Computed values

Task: estimate the G0W0@ωB97X-D3(BJ)//ωB97X-D3(BJ) result for gaseous O3 (name: ozone) (remark: not checked against measurements; spin-contaminated).
Answer: binding energy of occupied level 6 (counted from the highest, with levels of like energy grouped) 25.4 eV and binding energy of occupied level 7 (counted from the highest, with levels of like energy grouped) 33.2 eV